{"compound": "bare TiN(100)", "system": "surface Ti atom (bonded to 5 N, and to O of the adsorbate; 0.1 Å below the adsorbate-free surface's top heavy atom) beside intact adsorbed SiMe3(OEt), coverage 0.86 per nm²", "method": "RPBE ΔSCF on r²SCAN+rVV10 geometries", "remark": "its lab check passed, but had no case like this; its calibration, in a metal, may not carry over", "binding energy Eb of the titanium 2p3/2 level with respect to the Fermi energy after calibration to one experimental line [eV]": 454.91}
{"compound": "bare C54-phase TiSi2(001)", "system": "surface Ti atom (bonded to 8 Si, and to O of the adsorbate; level with the adsorbate-free surface's top heavy atom; one of 2 alike) beside intact adsorbed CF3COOH, 0.64 nm⁻² coverage", "method": "r²SCAN ΔSCF on r²SCAN+rVV10 geometries", "remark": "its lab check passed, but had no case like this; the thin slab distorts; the surface is metastable, as it has a lower form; its calibration, in a metal, may not carry over", "binding energy Eb of the titanium 2p3/2 level with respect to the Fermi energy after calibration to one experimental line [eV]": 453.92}